formula	space group	method	remark	alloy formation enthalpy from the Fm-3m parent compounds YN and AlN [meV/atom]
YAl3N4	Pm-3m, #221	AM05	doubtful: it includes the strain energy of another functional's geometry	453.6
YAlN2	P4/mmm, #123	PET-OMat-S (machine-learned potential)	-	460.7
Y3AlN4	Pm-3m, #221	LC-ωPBE	doubtful: it includes the strain energy of another functional's geometry	342.5